Compound	Space group	Method	Result
ZnRuO4	P2/c	DFT (r2SCAN)	B/G 2.62; P-wave velocity VP 6.37 km s⁻¹; transverse wave speed cT 3.20 km s⁻¹; vm 3.59 km s⁻¹; θD 486 K; amorphous limit of the lattice thermal conductivity 1.5 W m-1 K-1
Sr2Pd9Al16	Immm	DFT (r2SCAN)	Sr 4d partial density of states at the Fermi level per eV per Sr atom 0.50; Pd 4d partial density of states at the Fermi level per eV per Pd atom 0.15; Al 3p partial density of states at the Fermi level per eV per Al atom 0.27
trigonal potassium cadmium iridium chloride (KCdIrCl6)	P312, no. 149	r2SCAN+rVV10	electron density-of-states effective mass 6.3 m_0; effective density of states in the conduction band at 300 K 4e+20 cm⁻³; energy of the next conduction band above the lowest one 0.10 eV; effective mass of a hole (m*h) 5.3 m_0; effective hole mass for density of states calculations 12 m_0; effective DOS Nv (T = 300 K) 1.1e+21 cm⁻³
triclinic C14H14Cl4O	P-1, no. 2	r2SCAN+rVV10	per-atom electron population of the occupied Cl(3p) states 5.1; mean energy of the filled chlorine 3p states measured from the valence band edge -2.58 eV